Within r2SCAN meta-GGA, a Zn atom (bonded to 4 O; 3.97 Å from the defect) at an O vacancy with one H 3.9 Å away (charge -1; as H on metal; the missing O was bonded to 4 Zn; the metals nearest to the vacant site are Zn at 1.6 Å, Zn at 1.8 Å, Zn at 1.9 Å, Zn at 2.1 Å and Zn at 2.9 Å) in amorphous Ga-Zn oxide (Ga:Zn = 1:2) (remark: not checked against measurements; a learned potential made the glass; it may ionize in a larger cell; metals trap two of the electrons, and in HSE06 such forms are almost never as stable as charge +1; without the cell's charged background, about 0.2 eV higher per unit of positive charge; with the core hole its sign may differ) is found to have an initial-state Zn 1s core-level shift (CLS) from the mean Zn binding energy in the defect-free film of -0.38 eV and an initial-state Zn 1s core-level shift (CLS) from the same atom's binding energy in the pristine structure of 0.11 eV.